Formula	Theory	Si 2p core-level shift of the left atom [eV]	Si 2p XPS shift of the right-hand atom [eV]
HO–Si–NH–Si(CH$_{2}$)(O)–CH$_{3}$ surface dimer under +0.5% strain	VASP (PBE, half hole)	1.54	2.16
H$_{2}$N–Si–O–Si(O)–OH surface dimer under −0.5% strain	Quantum ESPRESSO (PBE, equivalent core)	1.56	2.35
H–Si–O–Si(O)–OH dimers	r²SCAN ΔSCF with a full core hole	1.16	2.10
+1.5%-strained H$_{3}$C–Si(NH)–Si–H dimer configuration	Quantum ESPRESSO (PBE, equivalent core)	0.50	0.03